Simulation summary

gallium phosphide (space group F4̄3m), lattice Ga atom given an initial recoil energy, bonded to 4 P, 144-atom cell at 0 K, kicked along [1 1 0.17], 28° from pointing at a bonded neighbour, on a line that passes 0.5 Å from the Ga atom 3.8 Å ahead
functional: r²SCAN molecular dynamics
maximum kinetic energy of any atom other than the PKA at a recoil energy of 6.91 eV: 2.2 eV
maximum kinetic energy of any atom other than the PKA at a recoil energy of 8.29 eV: 2.7 eV
maximum kinetic energy of any atom other than the PKA at a recoil energy of 9.95 eV: 3.2 eV
maximum kinetic energy of any atom other than the PKA at a recoil energy of 11.9 eV: 3.8 eV
maximum kinetic energy of any atom other than the PKA at a recoil energy of 14.3 eV: 4.6 eV
maximum kinetic energy of any atom other than the PKA at a recoil energy of 17.2 eV: 5.5 eV

aluminum fluoride, lattice F atom given an initial recoil energy, α-AlF3 structure, bonded to 2 Al, 176-atom cell at 0 K, kicked about 3° off the line of one of its bonds, away from that neighbour, 29° from pointing at a bonded neighbour, 57° from the c axis, on a line that passes 0.8 Å from the F atom 5.0 Å ahead
functional: r²SCAN molecular dynamics
maximum kinetic energy of any atom other than the PKA at a recoil energy of 35.7 eV: 8.9 eV
maximum kinetic energy of any atom other than the PKA at a recoil energy of 39.1 eV: 9.5 eV
maximum kinetic energy of any atom other than the PKA at a recoil energy of 42.8 eV: 10.1 eV

silicon nitride, lattice N atom given an initial recoil energy, β-Si3N4 structure, on a threefold axis, bonded to 3 Si, 182-atom cell at 0 K, kicked along [-0.96 1 -0.04 0.97], 15° from pointing at a bonded neighbour, on a line that passes 0.5 Å from the Si atom 1.7 Å ahead
functional: r²SCAN molecular dynamics
maximum kinetic energy of any atom other than the PKA at a recoil energy of 11.9 eV: 5.2 eV
maximum kinetic energy of any atom other than the PKA at a recoil energy of 14.3 eV: 6.5 eV
maximum kinetic energy of any atom other than the PKA at a recoil energy of 17.2 eV: 8.1 eV
maximum kinetic energy of any atom other than the PKA at a recoil energy of 20.6 eV: 9.8 eV
maximum kinetic energy of any atom other than the PKA at a recoil energy of 24.8 eV: 12.2 eV
maximum kinetic energy of any atom other than the PKA at a recoil energy of 29.7 eV: 14.8 eV

BN (space group F-43m), recoiling B atom, bonded to 4 N, 184-atom cell at 0 K, kicked about 3° off [-1-1-1], 68° from pointing at a bonded neighbour, on a line that passes 0.2 Å from the N atom 4.7 Å ahead
functional: r²SCAN molecular dynamics
maximum kinetic energy of any atom other than the PKA at a recoil energy of 61.6 eV: 26.7 eV

AlAs (space group F-43m), recoiling Al atom, bonded to 4 As, 144-atom cell at 0 K, kicked about 3° off [110], 38° from pointing at a bonded neighbour, on a line that passes 0.2 Å from the Al atom 4.0 Å ahead
functional: r²SCAN molecular dynamics
maximum kinetic energy of any atom other than the PKA at a recoil energy of 6.91 eV: 1.4 eV
maximum kinetic energy of any atom other than the PKA at a recoil energy of 8.29 eV: 1.3 eV
maximum kinetic energy of any atom other than the PKA at a recoil energy of 9.95 eV: 1.4 eV
maximum kinetic energy of any atom other than the PKA at a recoil energy of 10.9 eV: 1.5 eV
maximum kinetic energy of any atom other than the PKA at a recoil energy of 11.9 eV: 1.5 eV